DFT results

HSE06 ΔSCF on r2SCAN+rVV10 geometries predicts that a surface O atom (bonded to Si, and to Al of the adsorbate; 0.3 Å below the adsorbate-free surface's top heavy atom) beside the adsorbed product of the step O-AlEt2* + H2O → O-AlEt(OH)* + C2H6 (earlier: AlEt3 monomer binds at O-H and loses Et as C2H6) on OH-terminated α-cristobalite SiO2(101) bearing 4.9 single Si–OH groups per square nanometer (coverage 0.61 per nm²) (remark: its lab check passed, but had no case like this; the product may have lower forms) has an O 1s binding energy (referenced to the vacuum level of the adsorbate-free surface, calibrated to one measured line) of 536.70 eV and a XPS chemical shift of O 1s from the substrate component of -1.25 eV. DFT-r2SCAN predicts that an O atom (bonded to 3 In and 1 Ga at 1.89 to 2.33 Å) in In-Ga-Zn oxide (amorphous, 10:1:1 metal atomic ratio) (defect-free, quenched sample 3) (remark: such values missed their lab check; a learned potential made the glass) has a ¹⁷O C_Q of 3.86 MHz and a quadrupole asymmetry parameter η of 0.27. LAK on r2SCAN geometries gives a Zn atom (bonded to 4 O; 2.34 Å from the defect) at interstitial H (charge -1; as H on metal; nearest metals Zn at 1.7 Å, Ga at 1.7 Å, Zn at 2.3 Å, Zn at 2.7 Å and Ga at 3.1 Å) in amorphous In-Ga-Zn oxide (In:Ga:Zn = 4:1:1) (remark: such values missed their lab check; a learned potential made the glass; usually not the lowest form at this charge) a QCC C_Q for Zn-67 of 21.0 MHz. HSE06 on r2SCAN+rVV10 geometries gives wurtzite AlN containing 4.17 at.% lanthanum relative to total cations (stress-free, one quasi-random Al46La2N48 cell, uniform polarization reversal through the layered hexagonal structure) a calculated bandgap (at the transition state) of 4.13 eV. RPBE ΔSCF on r2SCAN+rVV10 geometries predicts that an S atom (bonded to C, and to Si of the surface) of intact adsorbed COS on adsorbate-free (111) surface of CoSi2 with Si/Co/Si as its top three atomic layers (coverage 0.91 per nm²) (remark: not checked against measurements; at best metastable, as a reacted form is lower) has a S 2p3/2 binding energy shift relative to S bonded to C in gas-phase COS (work function of the adsorbate-free surface added) of -3.62 eV. rev-vdW-DF2 predicts that cyclo[C(CH2CH3)CCHCHCH](ads) + O(ads) → cyclo[C(CHCH3)CCHCHCH](ads) + OH(ads) on Ru(10-15) (remark: this method missed its lab check) has a ΔE‡ from the separately adsorbed reactants of 1.21 eV. HSE06 on r2SCAN+rVV10 geometries gives tetragonal (P42/nmc) ZrO2 with La on 12.5% of the cation sites and compensating vacancies on 3.12% of the O sites, with the dopants clustered on neighbouring sites (stress-free, Zr28La4O62 cell) (remark: not checked against measurements; the tetragonal cell is distorted, and is tetragonal only on average) a calculated bandgap (counting any defect levels) of 5.33 eV. DFT-HSE06 gives YSi2 in P6/mmm (r2SCAN structure) (remark: the lattice has imaginary phonons at 295 K in one or more functionals) a ballistic conductance per unit area across the (0001) plane of 0.678 ×10¹⁵ S/m², a ballistic conductance per unit area across the (10-10) plane of 1.03 ×10¹⁵ S/m², a ballistic conductance per unit area across the (11-20) plane of 1.05 ×10¹⁵ S/m² and a ballistic conductance per unit area across the (10-11) plane of 0.908 ×10¹⁵ S/m². rev-vdW-DF2 predicts that W in place of one Si atom in the top plane of the Si-terminated IrSi(011) surface (axes b < a < c) (remark: this method missed its lab check on pure metals; reference state: a whole plane shifted sideways, so it may depend on the slab's size) has a segregation energy relative to the equivalent site 4.5 Å below the surface (negative if this site is favored) of 0.86 eV. Experiment gives WSi2 (I4/mmm) a work function of 4.62 eV. optB88-vdW//rev-vdW-DF2 gives the WSi2 (102) surface in I4/mmm (outer planes as cut: Si/W/Si/Si at depths of 0.0/0.4/0.8/1.2 Å, axes: 3.2 × 3.2 × 7.9 Å) (remark: not checked against measurements) a WF of 4.87 eV. DFT-r2SCAN gives a Zn atom (bonded to 4 O; 2.67 Å from the defect) at an O vacancy holding one H (charge -1; as H on metal; the missing O was bonded to 1 Ga and 2 Zn; nearest metals Ga at 1.8 Å, Zn at 2.0 Å, Zn at 2.7 Å, Ga at 3.0 Å and Ga at 3.3 Å) in a-InGaZnO4 model prepared by cooling at 3 K/ps (remark: not checked against measurements; a learned potential made the glass; metals trap two of the electrons, and in HSE06 such forms are almost never as stable as charge +1; includes a lasting rearrangement of the glass; without the cell's charged background, about 0.2 eV higher per unit of positive charge; with the core hole its sign may differ) an initial-state Zn 1s core-level binding energy shift relative to the Zn average in the defect-free film of 0.55 eV and a defect-induced initial-state shift in the Zn 1s binding energy of the same atom of 0.49 eV. HSE06 ΔSCF on r2SCAN+rVV10 geometries gives a Cl atom (in BCl2; bonded to B; one of 2 alike) of reacted BCl3 (split into BCl2F (with F from the slab, with no bond to the surface) and Cl (on Si)) on F–Si(100)(2×1) with one Si–F bond per dimer atom (coverage 0.85 per nm²) (remark: its lab check passed, but had no case like this; other products may be lower) a Cl 2p3/2 binding energy (referenced to the vacuum level of the adsorbate-free surface, calibrated to one measured line) of 206.12 eV. harmonic transition-state theory on rev-vdW-DF2 predicts that the H-transfer step from adsorbed C2H5 to the Ir(111) surface, C2H5* → C2H4* + H* (remark: this method missed its lab check on barriers) has a log10(k1/s⁻¹), forward step, T = 200 °C of 9.2, a log10(k1/s⁻¹), forward step, T = 300 °C of 9.8, a log10(k1/s⁻¹), forward step, T = 400 °C of 10.2 and a log10 of the reverse rate constant in s⁻¹ at 300 °C, per site at unit coverages of 6.7. ωB97X-D3(BJ) predicts that the transition state of the gas-phase abstraction Cu(iPr-amd) + CH3 → Cu(CH3CH(CH3)NC(CH2)NCH(CH3)CH3) + CH4 (doublet path; iPr-amd: N,N'-diisopropylacetamidinate) has a C-H distance (breaking bond) of 1.30 Å, a Mayer bond index of the breaking C···H bond of 0.55, a forming C–H bond length of 1.39 Å and a Mayer bond order of the forming C-H bond of 0.51. DFT (LDA) gives wurtzite AlN containing 33.3 at.% scandium relative to total cations ((0001) film at -3% biaxial strain, one quasi-random Al32Sc16N48 cell) (remark: not checked against measurements) a unit-cell dimension a of 3.148 Å and a c-axis lattice constant of 5.112 Å. ωB97M-V//r2SCAN+rVV10 gives the reaction ZnBr* + F* + HBr(g) → ZnBr2* + HF(g) at a top Zn atom (originally bonded to 4 F and 1 O) on F-terminated wurtzite ZnO(10-10) with 11.9 F/nm² (1.34 nm² cell) (remark: not checked against measurements; a state may be metastable; the surface is metastable, as it has a lower form) a reaction energy of the ligand's uptake of -0.55 eV. r2SCAN+rVV10 gives a C atom (bonded to H, C and S; one of 2 alike) of intact adsorbed thiophene on Mo(110) with one threefold-site O atom per two top-layer Mo atoms (2×1 periodicity) (coverage 0.89 per nm²) a r(C-H) of 1.08 Å, a length of the C–C bond of 1.36 Å, a r(C-S) of 1.73 Å and a height above the topmost non-hydrogen atom of the adsorbate-free surface of 2.0 Å. r2SCAN ΔSCF on r2SCAN+rVV10 geometries predicts that an O atom (bonded to H and C) of intact adsorbed hexafluoroacetylacetone (enol) on bare Si0.5Ge0.5(100), with buckled dimers (p(2×2)) (coverage 0.82 per nm²) (remark: not checked against measurements; one random arrangement of the alloy) has a core-level O 1s binding-energy shift (relative to O bonded to H and C in gaseous Hhfac) of -2.61 eV, an initial-state part of the O 1s shift (relative to O bonded to H and C in gaseous Hhfac) of -1.05 eV and a final-state (screening) part of the O 1s shift (relative to O bonded to H and C in gaseous Hhfac) of -1.56 eV. DFT-r2SCAN predicts that C on O's site next to Ge on Ga's site in β-Ga2O3 in C2/m (charge +1, on the O site with 3 Ga at 1.84 to 1.94 Å and the Ga site with 4 O at 1.84 to 1.87 Å) (remark: such values missed their lab check) has an initial-state O 1s core-level binding energy shift relative to the pristine crystal for an atom 2.1 Å from the defect center of 2.60 eV, an initial-state O 1s core-level binding energy shift relative to the pristine crystal for an atom 2.2 Å from the defect center of 0.69 eV, an initial-state O 1s core-level binding energy shift relative to the pristine crystal for an atom 2.3 Å from the defect center of 0.80 eV, an initial-state O 1s core-level binding energy shift relative to the pristine crystal for an atom 2.4 Å from the defect center of 0.96 eV, an initial-state O 1s core-level binding energy shift relative to the pristine crystal for an atom 2.9 Å from the defect center of 0.11 eV and an initial-state O 1s core-level binding energy shift relative to the pristine crystal for an atom 3.0 Å from the defect center of 0.29 eV. transition-state theory on r2SCAN+rVV10 gives the reaction [C5H13O2Si]* + Ru(tmm)(CO)3 → [C5H13O2Si]Ru(tmm)(CO)2* + CO (Ru(tmm)(CO)3 = tricarbonyl(trimethylenemethane)ruthenium) at a full inhibitor layer of trimethoxy(propyl)silane (bound by Si(nPr)(OMe)3 + H* → SiC5H13O2* + CH4O; 2.0 per nm²), less one molecule per cell, on amorphous TiO2 with 4.1 OH/nm² (1.46 nm² cell, gas at 10 Pa) (remark: not checked against measurements; one patch of a glass that a learned potential made; with estimated vibrations) a log10 of the prefactor of the reaction from the adsorbed state in s⁻¹ at 250 °C of 12.5 and a lg(k/s⁻¹) for the reaction starting from the adsorbed state, 250 °C of -7.9. r2SCAN on r2SCAN+rVV10 geometries predicts that W impurity replacing Hf at the 180° DW on (100) in the polar o-phase (Pca2_1) of Hf0.5Zr0.5O2 (with the tetragonal pattern reversed and the polar layers in register, cations ordered in planes that alternate along c, charge +2, defect at (0, 0, 0) of the non-polar parent's cell, one defect per 51 Å² of wall) (remark: not checked against measurements; uncorrected for its images' field, which can attract the wall) has a binding energy between defect and domain wall, Eb > 0 for attraction of 0.169 eV and an energy difference between the two domains (absolute value) of 0.006 eV. rev-vdW-DF2 gives RhH(CO)2 on Al/Rh-terminated RhAl(110) an adsorbate Rh–H bond length of 1.81 Å. a collision-limit estimate on PBE0-D3(BJ) predicts that the gas-phase reaction YCp3(thf) → YCp3 + THF (thf: tetrahydrofuran) (remark: not checked against measurements; at the collision or kT/h limit) has a log10(k∞,max/s⁻¹) at 300 °C of 13.1 and a log10(k∞,max/s⁻¹) at 400 °C of 13.1. HSE06 + Boltzmann transport with a constant mean free path predicts that CoPdP in P4/nmm (r2SCAN structure) (remark: the same calculation in r2SCAN missed its lab check; the mean Hall coefficient's sign depends on the scattering that is assumed) has an ordinary low-field Hall coefficient RH for B ∥ a at 295 K (negative for electrons) of -14.3 ×10⁻¹⁰ m³/C, a low-field ordinary RH (295 K, H ∥ c) of -11.7 ×10⁻¹⁰ m³/C and a direction-averaged initial slope dρ_H/dB of the ordinary Hall resistivity at 295 K (negative if electron-like) of -13.5 ×10⁻¹⁰ m³/C.